Relaxed structures from a DFT study of Cd on Zn's site at the threading mixed (a+c) dislocation in ZnO (P63mc)

They can include metastable forms and reference structures, such as a clean host or a free molecule. Learned potentials proposed many of the starting structures, and made any amorphous part.

The defect in the dipole's cell (CdO336Zn335), relaxed in r2SCAN:
672
Lattice="19.4025 -19.5811 2.2742 19.1206 19.5811 -3.3933 0 0 10.4225" pbc="T T T"
O 17.089 12.114 -2.022
O 23.56 12.129 -1.994
O 15.591 15.002 -1.964
O 21.908 9.292 -1.914
O 20.343 12.119 -1.883
Zn 28.366 7.477 -1.76
O 18.884 14.929 -1.831
O 22.132 14.939 -1.823
Zn 13.806 10.292 -1.665
Zn 26.74 10.246 -1.608
O 17.648 17.73 -1.614
O 20.866 17.72 -1.61
Zn 15.453 13.082 -1.467
Zn 26.888 4.736 -1.358
Zn 25.159 7.48 -1.42
Zn 16.999 10.222 -1.428
Zn 23.533 10.266 -1.384
Zn 25.188 13.059 -1.398
Zn 18.69 7.394 -1.315
Zn 21.954 7.432 -1.282
Zn 20.277 10.228 -1.32
Zn 18.695 13.032 -1.304
Zn 21.975 13.053 -1.285
Zn 17.241 15.832 -1.189
Zn 20.516 4.657 -1.101
Zn 23.742 4.67 -1.144
Zn 20.511 15.829 -1.131
Zn 35.742 0.905 -0.978
Zn 32.54 1.284 -0.955
Zn 28.883 2.092 -1.025
Zn 25.755 1.906 -0.906
Zn 19.267 18.622 -0.896
Zn 19.358 1.896 -0.822
Zn 22.559 1.894 -0.831
Zn 30.659 -0.534 -0.742
O 32.906 4.765 -0.66
Zn 21.329 -0.896 -0.487
Zn 24.529 -0.893 -0.515
Zn 27.701 -0.842 -0.528
O 8.455 1.942 -0.518
O 11.654 1.884 -0.535
Zn 34.595 3.753 -0.431
O 7.22 4.707 -0.29
Zn 26.582 -3.668 -0.168
Zn 13.011 0.555 -0.219
O 31.693 -4.399 -0.135
O 10.551 4.625 -0.129
O 9.028 7.48 -0.086
Zn 29.869 -3.542 0.025
Zn 3.649 0.918 0.026
Zn 6.849 0.933 0.009
Zn 10.029 0.875 -0.003
O 29.879 4.761 0.033
O 10.688 10.324 0.054
Zn 28.381 -6.428 0.153
Zn 17.032 -3.75 0.153
Zn 5.586 3.733 0.243
O 12.303 7.388 0.166
O 28.271 7.525 0.206
Zn 8.834 3.714 0.304
O 13.854 10.312 0.33
Zn 31.58 3.973 0.435
O 13.954 4.402 0.35
Zn 7.363 6.541 0.434
O 26.675 10.292 0.36
Zn 31.614 -6.32 0.464
Zn 12.123 3.569 0.512
O 15.466 7.361 0.483
O 25.12 7.482 0.548
O 15.497 13.119 0.524
O 12.346 -4.736 0.645
O 26.855 4.705 0.608
Zn 10.592 6.468 0.601
Zn 29.944 6.621 0.628
O 17.026 10.243 0.555
O 23.505 10.293 0.585
O 25.13 13.115 0.575
Zn 15.581 -6.585 0.692
O 33.828 -1.726 0.671
O 18.715 7.374 0.666
O 21.95 7.417 0.689
O 20.276 10.241 0.686
O 18.699 13.072 0.674
O 21.954 13.096 0.686
O 10.745 -7.499 0.809
O 17.244 4.535 0.772
O 23.748 4.632 0.83
Zn 12.221 9.282 0.792
Zn 28.343 9.376 0.822
O 17.256 15.894 0.8
Zn 33.323 -3.641 0.869
O 28.963 1.969 0.947
O 20.532 4.611 0.884
Zn 13.819 6.323 0.935
O 20.49 15.885 0.853
Zn 14.008 -9.361 0.95
O 35.757 1 1.007
O 32.571 1.352 1.017
Zn 13.791 12.203 0.958
Zn 14.049 -3.936 1.051
O 25.795 1.844 1.077
Zn 26.778 6.594 1.091
Zn 15.379 9.264 1.071
Zn 25.137 9.349 1.137
O 19.233 18.689 1.083
O 7.594 -7.473 1.194
Zn 12.424 -6.599 1.228
O 9.296 -4.694 1.216
O 30.616 -0.564 1.21
O 16.168 1.709 1.182
O 19.378 1.821 1.164
O 22.587 1.837 1.152
Zn 28.494 3.843 1.17
Zn 18.62 9.274 1.201
Zn 21.935 9.306 1.232
Zn 17.058 12.109 1.212
Zn 15.556 14.957 1.242
Zn 17.065 6.458 1.254
Zn 23.586 6.526 1.327
Zn 20.335 12.138 1.257
Zn 23.57 12.134 1.26
Zn 10.823 -9.351 1.41
O 27.719 -0.928 1.443
Zn 35.488 -0.924 1.404
Zn 15.576 3.614 1.355
Zn 20.344 6.514 1.382
Zn 18.864 14.9 1.399
Zn 22.121 14.918 1.415
O 6.199 -4.637 1.474
O 11.329 -1.955 1.518
O 21.347 -0.969 1.497
O 24.555 -0.961 1.466
Zn 25.373 3.731 1.479
O 34.527 3.878 1.525
O 14.923 -1.384 1.556
O 18.124 -1.029 1.561
Zn 32.499 -0.636 1.579
Zn 18.896 3.716 1.552
Zn 22.163 3.727 1.58
Zn 17.633 17.67 1.612
Zn 20.845 17.682 1.619
Zn 9.254 -6.58 1.71
O 4.96 -1.83 1.749
O 8.165 -1.826 1.657
O 12.967 0.582 1.736
Zn 10.947 -3.844 1.768
O 23.358 -3.754 1.784
O 26.625 -3.748 1.823
Zn 27.457 1.001 1.786
Zn 30.694 1.499 1.79
Zn 34.227 1.961 1.814
O 20.138 -3.764 1.865
Zn 17.824 0.897 1.927
Zn 20.999 0.939 1.898
Zn 24.216 0.947 1.861
O 20.135 -14.891 2.041
O 23.355 -14.882 1.959
O 21.906 -6.548 2.037
O 25.149 -6.535 2.008
O 29.958 -3.648 2.03
O 10.047 0.95 1.969
O 3.67 0.961 2.008
O 6.876 0.983 1.988
O 21.9 -12.116 2.118
O 25.147 -12.095 2.084
O 23.569 -9.325 2.103
O 26.831 -9.296 2.142
O 28.421 -6.471 2.141
O 16.969 -3.888 2.114
Zn 7.823 -3.716 2.091
Zn 14.852 0.625 2.105
O 20.342 -9.344 2.217
O 18.695 -6.596 2.234
Zn 4.628 -3.718 2.228
Zn 22.968 -1.854 2.211
Zn 26.17 -1.842 2.206
Zn 29.4 -1.721 2.172
O 5.609 3.78 2.227
Zn 19.843 -18.692 2.344
O 16.978 -14.833 2.255
O 18.691 -12.096 2.297
Zn 19.77 -1.863 2.276
Zn 13.049 -1.461 2.34
Zn 9.825 -0.976 2.345
O 31.385 3.669 2.281
O 8.875 3.78 2.294
Zn 16.585 -1.978 2.376
Zn 6.585 -0.92 2.427
O 7.384 6.579 2.416
Zn 21.767 -15.879 2.547
O 17.116 -9.335 2.495
O 31.673 -6.322 2.468
Zn 21.772 -4.647 2.53
Zn 24.992 -4.628 2.498
Zn 3.357 -0.936 2.474
O 12.204 3.671 2.515
O 15.484 -12.083 2.638
Zn 28.284 -4.544 2.616
Zn 33.056 4.64 2.598
O 10.631 6.503 2.588
O 29.862 6.521 2.595
Zn 18.582 -15.903 2.674
Zn 23.536 -13.057 2.68
Zn 25.201 -10.233 2.735
Zn 23.54 -7.442 2.68
Zn 26.78 -7.401 2.716
O 15.491 -6.551 2.657
Zn 18.634 -4.697 2.713
Zn 11.73 1.737 2.684
Zn 2.071 1.854 2.734
Zn 5.279 1.883 2.703
Zn 8.49 1.873 2.713
Zn 20.325 -13.078 2.782
Zn 21.983 -10.267 2.779
Zn 28.435 -10.225 2.835
Zn 20.354 -7.473 2.801
O 12.252 9.283 2.787
O 28.282 9.311 2.788
O 13.922 -9.312 2.915
Zn 30.027 -7.351 2.914
O 13.85 -3.672 2.904
O 33.398 -3.567 2.877
Zn 7.236 4.676 2.935
O 13.865 6.317 2.937
Zn 17.153 -13.044 3.039
Zn 18.783 -10.259 2.973
Zn 31.585 -4.398 3.045
O 13.845 12.2 2.961
O 12.313 -12.056 3.119
Zn 17.168 -7.473 3.098
O 28.364 3.695 3.139
Zn 10.531 4.581 3.082
O 26.711 6.511 3.059
Zn 9.002 7.474 3.133
O 15.386 9.239 3.064
O 25.129 9.307 3.103
O 12.335 -6.511 3.196
Zn 15.507 -4.664 3.204
O 17.074 6.388 3.241
O 18.502 9.174 3.167
O 22.048 9.211 3.193
O 17.092 12.11 3.207
O 23.559 12.129 3.234
O 20.348 12.292 3.223
O 15.585 15.004 3.246
Zn 15.596 -10.251 3.325
Zn 30.054 4.692 3.28
O 23.566 6.445 3.3
Zn 10.639 10.333 3.27
O 10.739 -9.285 3.376
O 35.456 -0.854 3.381
O 15.63 3.523 3.361
O 20.338 6.473 3.366
Zn 12.234 7.377 3.374
O 18.868 14.968 3.385
O 22.144 14.971 3.392
Zn 13.993 -12.998 3.485
O 32.425 -0.595 3.542
O 18.903 3.646 3.544
O 25.302 3.634 3.453
Zn 13.836 4.397 3.53
Zn 28.371 7.476 3.451
Zn 13.781 10.295 3.55
Zn 14.007 -7.471 3.563
O 22.125 3.651 3.562
Zn 26.765 10.25 3.608
O 17.641 17.746 3.597
O 20.864 17.732 3.601
O 9.169 -6.505 3.678
O 10.807 -3.708 3.732
Zn 15.397 7.347 3.692
Zn 15.449 13.084 3.742
Zn 12.414 -10.221 3.778
O 24.145 0.858 3.843
O 27.366 0.895 3.775
O 30.611 1.341 3.76
O 34.222 2.088 3.788
Zn 25.167 7.476 3.786
Zn 16.956 10.209 3.783
Zn 23.571 10.256 3.827
Zn 25.196 13.062 3.81
Zn 12.513 -4.678 3.893
Zn 33.817 -1.857 3.881
O 17.782 0.823 3.904
O 20.951 0.858 3.878
Zn 26.891 4.733 3.853
Zn 18.656 7.364 3.903
Zn 21.981 7.409 3.937
Cd 20.258 10.225 3.866
Zn 18.688 13.073 3.908
Zn 21.986 13.089 3.934
Zn 17.197 4.571 3.986
Zn 17.223 15.852 4.025
Zn 10.844 -7.454 4.055
O 7.736 -3.634 4.063
O 14.772 0.565 4.065
Zn 20.515 4.65 4.105
Zn 23.75 4.651 4.072
Zn 20.509 15.841 4.077
O 4.577 -3.653 4.205
O 22.921 -1.926 4.19
O 26.129 -1.921 4.186
O 29.317 -1.876 4.162
Zn 35.742 0.904 4.233
Zn 28.884 2.09 4.186
O 19.857 -18.637 4.325
O 19.718 -1.939 4.254
O 12.961 -1.328 4.303
O 9.736 -0.882 4.332
Zn 32.54 1.284 4.256
Zn 25.757 1.9 4.307
Zn 19.263 18.628 4.315
Zn 7.638 -7.46 4.437
O 16.588 -2.107 4.353
O 6.515 -0.844 4.408
Zn 16.149 1.838 4.395
Zn 19.357 1.892 4.39
Zn 22.558 1.889 4.38
O 21.774 -15.832 4.527
Zn 9.33 -4.721 4.463
O 21.713 -4.693 4.505
O 24.963 -4.669 4.481
O 3.308 -0.871 4.454
Zn 30.66 -0.535 4.469
O 18.569 -15.836 4.649
O 28.292 -4.593 4.615
O 32.906 4.764 4.551
O 23.537 -13.021 4.658
O 25.204 -10.216 4.715
O 23.517 -7.451 4.657
O 26.793 -7.41 4.703
O 18.538 -4.759 4.68
Zn 6.196 -4.654 4.712
Zn 21.329 -0.898 4.725
Zn 24.528 -0.896 4.697
Zn 27.701 -0.844 4.683
O 2.024 1.911 4.711
O 5.237 1.939 4.682
O 8.455 1.942 4.693
O 11.655 1.884 4.677
O 20.304 -13.039 4.756
O 21.958 -10.25 4.752
O 28.462 -10.21 4.823
O 20.293 -7.487 4.77
Zn 11.248 -2.078 4.759
Zn 14.89 -1.31 4.788
Zn 18.109 -0.92 4.783
Zn 34.595 3.753 4.78
O 18.73 -10.25 4.942
O 30.081 -7.354 4.916
Zn 8.128 -1.876 4.888
O 7.221 4.707 4.922
O 17.102 -13.003 5.004
Zn 23.337 -3.689 5.012
Zn 26.581 -3.669 5.043
Zn 4.934 -1.866 4.978
Zn 13.009 0.552 4.992
Zn 18.279 -17.737 5.094
O 17.075 -7.511 5.065
O 31.691 -4.398 5.075
Zn 20.14 -3.684 5.098
O 10.553 4.625 5.083
O 9.029 7.48 5.126
Zn 23.394 -14.914 5.192
Zn 25.134 -6.484 5.239
O 15.35 -4.775 5.158
Zn 29.868 -3.542 5.237
Zn 3.649 0.917 5.238
Zn 6.849 0.933 5.22
Zn 10.029 0.875 5.208
O 29.878 4.762 5.244
Zn 20.2 -14.931 5.28
Zn 25.155 -12.097 5.314
O 15.514 -10.273 5.29
Zn 23.579 -9.298 5.338
Zn 21.915 -6.494 5.274
O 10.69 10.325 5.267
O 13.895 -13.05 5.449
Zn 21.938 -12.12 5.356
Zn 26.812 -9.274 5.369
Zn 28.38 -6.427 5.364
Zn 17.032 -3.751 5.364
O 12.304 7.39 5.378
O 28.271 7.527 5.417
Zn 17.076 -14.894 5.501
Zn 18.763 -12.113 5.541
Zn 20.382 -9.32 5.459
O 13.9 -7.522 5.527
Zn 18.736 -6.541 5.478
Zn 5.586 3.733 5.454
Zn 8.835 3.714 5.515
O 13.859 10.314 5.546
Zn 31.579 3.973 5.647
O 13.956 4.404 5.563
Zn 7.364 6.541 5.645
O 26.672 10.295 5.576
O 12.328 -10.273 5.743
Zn 17.187 -9.347 5.739
Zn 31.611 -6.318 5.675
Zn 12.125 3.57 5.724
O 15.467 7.363 5.693
O 15.501 13.119 5.732
O 26.854 4.706 5.819
Zn 10.593 6.469 5.812
Zn 29.943 6.622 5.839
O 25.121 7.484 5.756
O 17.051 10.231 5.774
O 23.485 10.281 5.802
O 25.127 13.115 5.783
Zn 15.578 -12.135 5.883
Zn 15.582 -6.586 5.904
O 12.346 -4.736 5.855
O 33.826 -1.725 5.883
O 18.711 7.404 5.89
O 21.953 7.443 5.915
O 18.72 13.065 5.893
O 21.933 13.09 5.913
O 10.748 -7.499 6.02
O 17.246 4.541 5.988
O 23.746 4.635 6.046
Zn 12.224 9.282 6.005
Zn 28.341 9.377 6.036
O 20.277 10.247 6.048
O 17.256 15.894 6.015
Zn 33.318 -3.639 6.08
O 20.532 4.615 6.09
Zn 13.82 6.325 6.146
O 20.491 15.889 6.062
Zn 14.012 -9.361 6.162
O 35.753 1.007 6.218
O 32.569 1.353 6.228
O 28.962 1.969 6.159
Zn 13.793 12.206 6.172
Zn 14.049 -3.937 6.262
O 25.794 1.845 6.29
Zn 26.778 6.596 6.301
Zn 15.387 9.265 6.28
Zn 25.132 9.35 6.343
O 19.233 18.69 6.295
Zn 12.422 -12.118 6.365
O 7.599 -7.472 6.403
Zn 12.427 -6.598 6.439
O 9.299 -4.693 6.426
O 30.615 -0.563 6.421
O 16.167 1.712 6.395
O 19.378 1.824 6.376
O 22.587 1.838 6.364
Zn 28.494 3.844 6.381
Zn 17.065 12.107 6.409
Zn 17.065 6.462 6.462
Zn 23.588 6.528 6.535
Zn 18.627 9.283 6.509
Zn 21.933 9.312 6.532
Zn 23.566 12.132 6.457
Zn 15.556 14.955 6.456
Zn 10.833 -9.351 6.622
Zn 35.482 -0.914 6.616
Zn 15.577 3.617 6.568
Zn 20.344 6.519 6.578
Zn 20.333 12.137 6.558
Zn 18.866 14.903 6.604
Zn 22.12 14.921 6.622
O 6.203 -4.634 6.684
O 11.33 -1.954 6.729
O 21.347 -0.968 6.708
O 24.555 -0.961 6.677
O 27.719 -0.928 6.655
Zn 25.373 3.732 6.692
O 34.525 3.881 6.736
O 14.924 -1.383 6.767
O 18.125 -1.028 6.772
Zn 32.497 -0.634 6.791
Zn 18.9 3.719 6.766
Zn 22.16 3.728 6.793
Zn 17.633 17.672 6.824
Zn 20.845 17.683 6.83
Zn 9.259 -6.577 6.921
O 8.166 -1.824 6.868
O 12.968 0.582 6.948
Zn 10.949 -3.843 6.979
O 23.358 -3.754 6.996
O 26.625 -3.748 7.034
O 4.964 -1.819 6.959
Zn 27.457 1.001 6.998
Zn 30.693 1.499 7.001
Zn 34.224 1.965 7.026
O 18.227 -17.669 7.07
O 20.138 -3.764 7.077
Zn 17.825 0.898 7.138
Zn 20.999 0.939 7.11
Zn 24.215 0.947 7.072
O 23.355 -14.882 7.17
O 21.906 -6.548 7.249
O 25.149 -6.535 7.219
O 29.958 -3.648 7.242
O 3.67 0.965 7.219
O 6.878 0.987 7.199
O 10.048 0.951 7.181
O 20.135 -14.891 7.252
O 21.9 -12.116 7.329
O 25.147 -12.095 7.295
O 23.57 -9.325 7.315
O 16.969 -3.887 7.325
Zn 7.827 -3.714 7.302
Zn 14.852 0.625 7.317
O 20.342 -9.344 7.428
O 26.832 -9.296 7.354
O 18.694 -6.596 7.445
O 28.422 -6.471 7.352
Zn 4.641 -3.704 7.443
Zn 22.968 -1.854 7.423
Zn 26.17 -1.842 7.418
Zn 29.4 -1.721 7.384
O 5.61 3.782 7.438
O 16.977 -14.833 7.466
O 18.691 -12.096 7.508
Zn 19.77 -1.863 7.487
O 31.384 3.672 7.494
O 8.877 3.782 7.505
Zn 19.844 -18.693 7.555
Zn 16.586 -1.978 7.587
Zn 13.05 -1.461 7.552
Zn 9.827 -0.974 7.556
Zn 6.588 -0.916 7.639
O 7.386 6.581 7.628
O 17.115 -9.335 7.706
O 31.675 -6.321 7.679
Zn 21.772 -4.647 7.741
Zn 24.992 -4.628 7.709
Zn 3.357 -0.932 7.685
O 12.207 3.673 7.728
Zn 21.766 -15.879 7.758
O 15.484 -12.083 7.849
Zn 28.284 -4.543 7.827
Zn 33.055 4.643 7.81
O 10.635 6.505 7.8
O 29.858 6.523 7.807
Zn 18.581 -15.903 7.885
Zn 23.536 -13.057 7.892
Zn 25.202 -10.233 7.946
Zn 23.541 -7.442 7.891
Zn 26.781 -7.401 7.927
O 15.491 -6.551 7.868
Zn 18.634 -4.697 7.924
Zn 11.732 1.738 7.896
Zn 2.071 1.856 7.945
Zn 5.28 1.885 7.914
Zn 8.491 1.875 7.924
Zn 20.325 -13.079 7.994
Zn 21.983 -10.267 7.99
Zn 28.437 -10.225 8.047
Zn 20.353 -7.473 8.012
O 12.267 9.284 8.001
O 28.268 9.313 8.002
O 13.921 -9.312 8.127
Zn 30.028 -7.35 8.126
O 13.849 -3.671 8.115
O 33.4 -3.568 8.088
Zn 7.237 4.677 8.146
O 13.875 6.323 8.15
Zn 17.153 -13.044 8.25
Zn 18.783 -10.259 8.185
O 13.849 12.199 8.173
O 12.313 -12.055 8.33
Zn 17.167 -7.473 8.309
Zn 31.585 -4.399 8.258
O 28.361 3.698 8.35
Zn 10.533 4.582 8.293
O 26.702 6.516 8.271
Zn 9.005 7.474 8.344
O 15.429 9.246 8.275
O 25.089 9.311 8.312
O 12.334 -6.51 8.408
Zn 15.507 -4.663 8.415
Zn 15.595 -10.251 8.536
Zn 30.052 4.694 8.492
O 17.1 6.421 8.45
O 23.546 6.471 8.508
O 18.657 9.27 8.492
Zn 10.648 10.332 8.48
O 10.737 -9.284 8.589
O 35.456 -0.853 8.593
O 15.641 3.538 8.573
O 20.34 6.466 8.558
Zn 12.238 7.377 8.586
Zn 13.992 -12.998 8.696
O 25.295 3.644 8.666
Zn 13.84 4.401 8.742
Zn 14.006 -7.471 8.775
O 32.424 -0.595 8.754
O 18.905 3.651 8.756
O 22.125 3.656 8.774
O 9.167 -6.504 8.889
O 10.807 -3.707 8.944
Zn 15.407 7.353 8.907
Zn 12.412 -10.22 8.99
O 27.364 0.898 8.987
O 30.61 1.342 8.971
O 34.221 2.089 9
Zn 12.513 -4.678 9.105
Zn 33.816 -1.857 9.093
O 17.783 0.826 9.115
O 20.952 0.861 9.089
O 24.145 0.86 9.054
Zn 17.207 4.594 9.194
Zn 10.842 -7.452 9.267
O 7.735 -3.635 9.275
O 14.773 0.572 9.276
O 4.578 -3.653 9.42
O 22.921 -1.925 9.402
O 26.129 -1.92 9.397
O 29.316 -1.875 9.373
O 19.855 -18.632 9.537
O 19.719 -1.937 9.465
O 12.963 -1.326 9.514
O 9.736 -0.882 9.543
O 16.588 -2.105 9.564
O 6.516 -0.844 9.62
Zn 16.152 1.847 9.604
O 21.774 -15.83 9.738
Zn 7.636 -7.456 9.651
Zn 9.331 -4.72 9.675
O 21.713 -4.692 9.716
O 24.963 -4.668 9.693
O 3.309 -0.871 9.665
O 28.293 -4.593 9.826
O 18.568 -15.833 9.86
O 23.538 -13.02 9.87
O 25.206 -10.215 9.927
O 23.517 -7.451 9.868
O 26.794 -7.41 9.914
O 18.538 -4.758 9.891
Zn 6.197 -4.656 9.926
O 2.024 1.911 9.923
O 5.237 1.94 9.893
O 20.304 -13.038 9.968
O 21.958 -10.249 9.964
O 28.468 -10.209 10.035
O 20.293 -7.486 9.981
Zn 11.249 -2.076 9.971
Zn 14.893 -1.305 9.999
Zn 18.11 -0.917 9.994
O 30.083 -7.354 10.127
Zn 8.129 -1.877 10.099
O 17.101 -13.001 10.215
O 18.73 -10.249 10.153
Zn 23.338 -3.688 10.223
Zn 4.934 -1.864 10.191
Zn 18.278 -17.733 10.305
O 17.075 -7.511 10.276
Zn 20.14 -3.683 10.31
Zn 23.394 -14.913 10.403
O 15.349 -4.774 10.37
Zn 20.199 -14.93 10.491
Zn 25.156 -12.096 10.525
O 15.512 -10.272 10.502
Zn 23.58 -9.298 10.549
Zn 21.916 -6.494 10.485
Zn 25.135 -6.484 10.45
Zn 21.938 -12.119 10.567
Zn 26.815 -9.274 10.58
Zn 17.075 -14.892 10.713
O 13.893 -13.048 10.66
Zn 20.382 -9.32 10.67
O 13.898 -7.521 10.739
Zn 18.735 -6.54 10.69
Zn 18.762 -12.112 10.752
O 12.322 -10.272 10.955
Zn 17.185 -9.346 10.95
Zn 15.577 -12.133 11.094
Zn 12.419 -12.117 11.576
O 18.227 -17.668 12.282
